crystal, symmetry, method, remark, highest optical phonon frequency at Γ [cm⁻¹]
Zr3NbZn2, #123, HSE, without LO-TO splitting, 213
Cd2MgHg2ZnS6, #8, GGA-PBEsol, without LO-TO splitting, 352